Calculated properties

- ZrVF6 (Fm-3m): Boltzmann equation in r²SCAN wave-like tunneling fraction of the lattice thermal conductivity at 300 K from the Boltzmann transport equation with r2SCAN 14.00 %, r2SCAN Boltzmann-equation mean phonon linewidth relative to frequency at 300 K 6.00 %